Computed values

Calculations on the reaction La-O + H2S → La-SH + H-O of one molecule with one La-O bond in glassy La2Si2O7 (one typical site: 2.43 Å bond, attacked La with 6 O neighbors, leaving O with 1 Si and 2 La neighbors, angles to the bond 116° and 136°) with r2SCAN+rVV10 (remark: a learned potential made the glass; other bonds change too) yield a zero-point correction to the energy of the molecule beside the bond before it reacts (relative to the free gas and the empty glass) of 0.12 eV.
With r2SCAN+rVV10, we obtain for the reaction Sr-O + NH3 → Sr-NH2 + H-O of one molecule with one Sr-O bond in glassy SrTiO3 (at one 2.79 Å bond picked as typical, with the attacked Sr bonded to 8 O, and the leaving O to 3 Ti and 2 Sr at angles of 75°, 83°, 88° and 161° to the bond) (remark: a learned potential made the glass; other bonds change too) a zero-point correction to the energy of the molecule beside the bond before it reacts (relative to the free gas and the empty glass) of 0.14 eV.
Calculations on the reaction Si-CH3 + H2S → Si-SH + CH4 of one molecule with one Si-CH3 bond in porous organosilica glass (SiCOH) with Me/Si = 2/3 (simulation cell: Si27C18O45H54) (one site picked for a low-lying TS, d(Si–C) = 1.84 Å, attacked Si bound to 3 O + 1 C, leaving C to 3 H + 1 Si, ∠Si–C–X = 111°, 111°, 111°) with r2SCAN+rVV10 (remark: the glass is a bond-switching model) yield a zero-point correction to the energy of the molecule beside the bond before it reacts (relative to the free gas and the empty glass) of 0.05 eV, a zero-point correction to the transition-state energy (relative to the free gas and the empty glass) of 0.01 eV and a zero-point correction to the reaction energy (from the free gas and the empty glass, with the by-product removed to the gas) of 0.07 eV.
Calculations on the reaction Si-CH3 + CH3OH → Si-OCH3 + CH4 of one molecule with one Si-CH3 bond in hydrogenated amorphous silicon carbide (a-SiC:H, 42 at.% H, Si40C44H60 cell) (for cleavage of one typical Si–C bond of length 1.89 Å, Si center bound to 4 C, departing C bound to 3 H and 1 Si, angles at C of 111°, 111° and 112° to the bond) with r2SCAN+rVV10 (remark: the glass is a bond-switching model) yield a zero-point correction to the energy of the molecule beside the bond before it reacts (relative to the free gas and the empty glass) of 0.10 eV, a zero-point correction to the transition-state energy (relative to the free gas and the empty glass) of -0.05 eV and a zero-point correction to the reaction energy (from the free gas and the empty glass, with the by-product removed to the gas) of 0.00 eV.